{"formula": "ordered Zn0.5Cd0.5O", "sg": "P-6m2", "xc": "HSE06 hybrid DFT", "remark": "doubtful: the cell and its end members may not have kept one structure", "excess enthalpy over a mechanical mixture of P63/mmc CdO and P63/mmc ZnO [meV/atom]": 121.1}